Computed values

Formula; Case; Theory; Remark; Result
Al(N(CH3)2)2(Me-amd) adsorbed on Al/Cu-terminated η2-CuAl(001) (axes b < c < a); Me-amd: N,N'-dimethylacetamidinate; detailed balance with unit sticking on r2SCAN+rVV10//rev-vdW-DF2; the same calculation in rev-vdW-DF2 missed its lab check on binding energies; "log10 of the desorption rate constant in s⁻¹ (200 °C) -11.7; log10 of the desorption rate constant in s⁻¹ (300 °C) -5.7; log10 of the desorption rate constant in s⁻¹ (400 °C) -1.5"
Al(CH3CH(CH2)CH3)2Cl adsorbed on Al-terminated Ni2Al3(10-11); -; detailed balance with unit sticking on rev-vdW-DF2; this method missed its lab check on binding energies; "log10 of the desorption rate constant in s⁻¹ (200 °C) -2.5; log10 of the desorption rate constant in s⁻¹ (300 °C) 1.1; log10 of the desorption rate constant in s⁻¹ (400 °C) 3.6"
Ti(N(CH₃)₂)4 on an Si/Ti-terminated Ti₅Si₃(0001) slab; -; detailed balance with unit sticking on optB88-vdW//rev-vdW-DF2; the same calculation in rev-vdW-DF2 missed its lab check on binding energies; "log10 of the desorption rate constant in s⁻¹ (200 °C) -11.6; log10 of the desorption rate constant in s⁻¹ (300 °C) -5.6; log10 of the desorption rate constant in s⁻¹ (400 °C) -1.4"
SiH₃Br adsorbed on the (110) facet of tetragonal-phase MoSi₂ terminated by molybdenum and silicon; -; detailed balance with unit sticking on r2SCAN+rVV10//rev-vdW-DF2; the same calculation in rev-vdW-DF2 missed its lab check on binding energies; "log10 of the desorption rate constant in s⁻¹ (200 °C) -2.3; log10 of the desorption rate constant in s⁻¹ (300 °C) 0.9; log10 of the desorption rate constant in s⁻¹ (400 °C) 3.2"
Al(Me-amd)Cl₂ adsorbed on Al/Rh-terminated RhAl(110); Me-amd: N,N'-dimethylacetamidinate; detailed balance with unit sticking on optB88-vdW//rev-vdW-DF2; the same calculation in rev-vdW-DF2 missed its lab check on binding energies; log10 of the desorption rate constant in s⁻¹ (200 °C) 1.2
PtI₂* on Pt(111); -; detailed balance with unit sticking on r2SCAN+rVV10//rev-vdW-DF2; the same calculation in rev-vdW-DF2 missed its lab check on binding energies; "log10 of the desorption rate constant in s⁻¹ (200 °C) -34.7; log10 of the desorption rate constant in s⁻¹ (300 °C) -25.7; log10 of the desorption rate constant in s⁻¹ (400 °C) -19.3"
adsorbed PH₃ on Si-terminated Mo₅Si₃(110); -; detailed balance with unit sticking on r2SCAN+rVV10//rev-vdW-DF2; the same calculation in rev-vdW-DF2 missed its lab check on binding energies; "log10 of the desorption rate constant in s⁻¹ (200 °C) 0.7; log10 of the desorption rate constant in s⁻¹ (300 °C) 3.4; log10 of the desorption rate constant in s⁻¹ (400 °C) 5.3"
adsorbed CH₃ on Al-terminated NiAl(100); -; detailed balance with unit sticking on r2SCAN+rVV10//rev-vdW-DF2; the same calculation in rev-vdW-DF2 missed its lab check on binding energies; "log10 of the desorption rate constant in s⁻¹ (200 °C) -11.1; log10 of the desorption rate constant in s⁻¹ (300 °C) -6.5; log10 of the desorption rate constant in s⁻¹ (400 °C) -3.3"